DFT results

Fr$_{2}$TlRhF$_{6}$ (Fm$\bar{3}$m), Mg on the Tl site ($\mathrm{Mg_{Tl}}$), 1 out of 4 by DFT (PBEsol) → substitution energy -0.85 eV
TaNbWSi$_{6}$ (Fmm2), (1 0 0)-oriented surface, 9.2 Å thick by MACE-MPA-0 (machine-learned potential) → surface energy 1.78 J/m²
Ba$_{3}$Ga$_{2}$Si$_{2}$ (C2/m) by r2SCAN+SOC → density of states within about 0.4 eV of the Fermi level 0.402 states/eV per atom
LaY$_{3}$Te$_{4}$ (Cmmm), neutral Y vacancy ($\mathrm{V_{Y}}$) (site 1 of 2), 48-atom supercell, elemental reference states by DFT (PBEsol) → formation energy 0.90 eV
elemental phosphorus (P$\bar{3}$m1), isolated sheet, 2 monolayers by DFT-LDA → ionization potential 5.71 eV
Ba$_{4}$PtAg$_{2}$ (P$\bar{1}$), neutral Ag-on-Pt antisite ($\mathrm{Ag_{Pt}}$), 35-atom simulation cell by r2SCAN meta-GGA → density of states within about 0.4 eV of the Fermi level 0.632 states/eV per atom
La$_{2}$RuIr$_{3}$ (P6$_{3}$/mmc), (10$\bar{1}$0)-oriented surface, 14.1 Å thick by HSE06 hybrid DFT → work function 2.67 eV
Sn$_{2}$SiGeO$_{8}$ (I$\bar{4}$m2) by HSE06 hybrid DFT → computed band gap 3.71 eV
Sr$_{2}$Zn$_{3}$O$_{5}$, (010)-cut slab, with a thickness of about 8 Å, orientation given in the ordered crystal's own axes by vdW-DF-cx → electron affinity 2.57 eV
Hf$_{2}$NbTe$_{2}$ (I4/mmm), isolated sheet, 3 monolayers by SCAN+rVV10 → work function 4.02 eV
Ta$_{3}$S$_{5}$ (P1), As on the S site ($\mathrm{As_{S}}$) (site 7 of 10), 1 out of 20 by HSE06 hybrid DFT → computed gap between filled and empty levels 0.000 eV
Mg$_{2}$VO$_{3}$ (Immm), S on the O site ($\mathrm{S_{O}}$) (site 2 of 2), 1 out of 18 by r2SCANh → computed widest gap near the Fermi level 3.087 eV, computed gap between filled and empty levels 3.087 eV, net spin moment of the cell 0.000 μB, largest spin moment on one atom 2.352 μB
Ir$_{2}$CoAl$_{4}$ (R$\bar{3}$m), (0001)-oriented surface, 19.9 Å thick by r2SCAN meta-GGA → density of states within about 0.2 eV of the Fermi level 0.502 states/eV per atom
BaMo$_{6}$Te$_{6}$ (P$\bar{6}$), Sb on the Mo site ($\mathrm{Sb_{Mo}}$) (site 1 of 2), 1 out of 12 by r2SCAN meta-GGA → lattice constant a 9.720 Å, lattice constant c 4.598 Å, mean distance from the doped site to its 10 nearest neighbours 2.901 Å, change in volume per atom 1.344 %
Ca$_{3}$PdIn$_{3}$Ge$_{2}$ (P$\bar{6}$2m) by r2SCAN meta-GGA → formation energy -0.71 eV per atom
K2SrZn2Se3S (Cm) by PBEsol+D3(BJ) (remark: doubtful: it includes the strain energy of another functional's geometry) → formation energy -1.23 eV per atom
cesium monouranate (I4/mmm) by HSE06 hybrid DFT → computed band gap 3.75 eV
Zr2Ta3NbN2 (P4mm) by DFT (PBEsol) → computed band gap 0.00 eV
Ga$_{5}$Al$_{3}$AsSb$_{7}$ (Pmm2), Si on the Al site ($\mathrm{Si_{Al}}$) (site 2 of 3), 1 out of 6 by LAK (remark: doubtful: it includes the strain energy of another functional's geometry) → substitution energy 1.31 eV
TiAu$_{2}$ (I4/mmm), Sc on the Au site ($\mathrm{Sc_{Au}}$), 1 out of 18 by DFT (PBEsol) → substitution energy 0.92 eV
LaCoPdSb$_{2}$ (P4/nmm), (1 1 0)-oriented surface, 9.0 Å thick by vdW-DF2 (remark: doubtful: it includes the strain energy of another functional's geometry) → surface energy 0.58 J/m²
β-ferrous sulphate by SOGGA → largest spin moment on one atom 3.605 μB [expt.: FeSO4 (CrVO4 type, Cmcm): ordered moment = 4.1 μB (for Fe)]
PtTe (R$\bar{3}$m), Se on the Pt site ($\mathrm{Se_{Pt}}$), 1 out of 14 by HSE06 hybrid DFT → density of states within about 0.4 eV of the Fermi level 0.374 states/eV per atom
Ag$_{3}$AuS$_{2}$ (C2/c), neutral Ag vacancy ($\mathrm{V_{Ag}}$) (12-fold site), 24-atom supercell, elemental reference states by r2SCAN meta-GGA → formation energy 0.57 eV
PbVAsO6 (P312), (11-20) surface, 7.5 Å film by r2SCAN+rVV10 → electron affinity 5.18 eV
CaGa$_{3}$Al (I4mm), (1 0 0)-oriented surface, 10.8 Å thick by DFT (PBEsol) → computed band gap 0.00 eV
fluorite-type PtIn$_{2}$, Pd on the In site ($\mathrm{Pd_{In}}$), 1 out of 16 by DFT (PBEsol) (remark: doubtful) → density of states within about 0.4 eV of the Fermi level 0.370 states/eV per atom
Cu$_{2}$C$_{3}$S$_{3}$ (P$\bar{1}$), Pb on the S site ($\mathrm{Pb_{S}}$) (site 1 of 3), 1 out of 12 by DFT (PBEsol) (remark: doubtful: this method may have relaxed the cell to another structure than the given one) → substitution energy 1.91 eV
Ba$_{5}$V$_{5}$O$_{14}$ (P$\bar{3}$m1) by DFT (PBEsol) (remark: doubtful) → formation energy -2.76 eV per atom
TaRuCo (P6$_{3}$/mmc), (10$\bar{1}$0)-oriented surface, 14.6 Å thick by r2SCAN meta-GGA → work function 4.00 eV
AuBiTe (P2$_{1}$3), (0 0 1)-oriented surface, 6.9 Å thick by HSE12s → computed band gap 0.55 eV
ZrTi$_{3}$Nb$_{3}$ (P2$_{1}$/m), (0 0 1)-oriented surface, 14.6 Å thick by HSE06 hybrid DFT (remark: doubtful: it includes the strain energy of another functional's geometry) → surface energy 2.15 J/m²